First-principles data

r2SCAN ΔSCF run on wurtzite GaN [P63mc], As on N's site next to Cd on Ga's site, charge +1, atom: Ga with 3 N at 1.91 to 1.95 Å and 1 As at 2.30 Å, 2.3 Å from the defect (remark: such values missed their lab check, which had only other elements) finished: Ga 2p BE shift due to initial-state effects, relative to the perfect lattice = 0.76 eV